First-principles data

At the HSE06 hybrid DFT level, the (110) surface of Hf4CN3 (P4/mmm) (6.8 Å film) shows a calculated energy gap of 0.0 eV. At the r2SCAN meta-GGA level, a (100) film of BaPt2Ga2 (about 9 Å thick, with Al for the outermost Ga) shows a DOS near EF (about ±0.2 eV) of 0.450 states/eV per atom.